Within SCAN, NbWAu$_2$ [Pmmm, No. 47] (fixed NbWIr$_2$ cell) is found to have a N(E) within ~0.2 eV of E$_F$ of 0.799 states/eV per atom and a mean magnitude of the group velocity on the Fermi surface of 4.051 10⁵ m/s.